Calculated properties

compound	symmetry	system	functional	remark	result
wurtzite ZnO	P63mc	Cu on Zn's site next to a vacancy of O, net spin 1 μB at charge +2 and 0 μB at charge +1	DD-r2SCAN + one-dimensional multiphonon theory with HSE06 coupling	such values missed their lab check badly, and real capture can be far faster	electron trapping cross-section at 300 K, direct multiphonon mechanism, trap charge +2 before capture 7.2e-14 cm²
wurtzite GaN	-	P on the N site next to a Ga self-interstitial, net spin moment: 1 μB for charge +2, 0 μB for charge +1	HSE06 + one-dimensional multiphonon theory	one charge is never the lowest (negative U); near or past the s-wave limit, so it only shows fast capture; such values missed their lab check badly, and real capture can be far faster	electron trapping cross-section at 300 K, direct multiphonon mechanism, trap charge +2 before capture 8.4e-14 cm²; electron trapping cross-section at 150 K, direct multiphonon mechanism, trap charge +2 before capture 7.9e-14 cm²; electron trapping cross-section at 450 K, direct multiphonon mechanism, trap charge +2 before capture 9.8e-14 cm²; direct multiphonon rate coefficient for electron capture at T = 300 K into the defect with initial charge q = +2 2.2e-06 cm³/s; thermal activation energy of σ_n near 300 K, electron capture at q = +2 0.01 eV
cubic Y2O3	Ia-3	F on the O site, net magnetization 1 μB (q = 0), 0 μB (q = -1), metastable geometry for q = -1	HSE06 + one-dimensional multiphonon theory	a lower electronic state was found; such values missed their lab check badly, and real capture can be far faster	electron trapping cross-section at 300 K, direct multiphonon mechanism, trap charge 0 before capture 5.7e-16 cm²; electron trapping cross-section at 150 K, direct multiphonon mechanism, trap charge 0 before capture 6.7e-17 cm²; electron trapping cross-section at 450 K, direct multiphonon mechanism, trap charge 0 before capture 1.6e-15 cm²; direct multiphonon rate coefficient for electron capture at T = 300 K into the defect with initial charge q = 0 9.2e-09 cm³/s; thermal activation energy of σ_n near 300 K, electron capture at q = 0 0.08 eV
ZrHfO4	Pc	Y on the Zr site next to H in an interstitial position, net magnetization 1 μB (q = -1), 0 μB (q = -2), metastable geometry for q = -1	r2SCAN + one-dimensional multiphonon theory with HSE06 coupling	one charge is never the lowest (negative U); the host also self-traps holes; from an extrapolated curve; near or past the s-wave limit, so it only shows fast capture; depends on where the coupling is taken; such values missed their lab check badly, and real capture can be far faster	direct non-radiative multiphonon capture cross-section for holes at 300 K, defect initially in charge state -2 1.2e-12 cm²